## RbRhTe2 (space group P-3m1)
PBEsol, with HSE06's band energies results
momentum relaxation time of electrons: 82 fs
electron mobility from full matrix elements, along the best axis: 610 cm²/(V s)
size of the Seebeck coefficient with 10¹⁸ electrons per cm³, by that model: 470 μV/K
electrons' density-of-states mass on HSE06's bands: 1.02 mₑ
electron mobility in the basal plane, where the crystal is tetragonal, trigonal or hexagonal: 610 cm²/(V s)
weighted electron mobility: 490 cm²/(V s)

## orthorhombic B2AsP (space group Pna21, No. 33)
PBEsol, with HSE06's band energies results
momentum relaxation time of electrons: 130 fs
electron mobility from full matrix elements, along the best axis: 800 cm²/(V s)
size of the Seebeck coefficient with 10¹⁸ electrons per cm³, by that model: 480 μV/K
electrons' density-of-states mass on HSE06's bands: 1.07 mₑ
weighted electron mobility: 660 cm²/(V s)

## rhombohedral TlTbTe2 (space group R-3m, No. 166)
PBEsol, with HSE06's band energies results
momentum relaxation time of electrons: 21 fs
electron mobility from full matrix elements, along the best axis: 46 cm²/(V s)
size of the Seebeck coefficient with 10¹⁸ electrons per cm³, by that model: 580 μV/K
electrons' density-of-states mass on HSE06's bands: 2.72 mₑ
electron mobility in the basal plane, where the crystal is tetragonal, trigonal or hexagonal: 46 cm²/(V s)
weighted electron mobility: 190 cm²/(V s)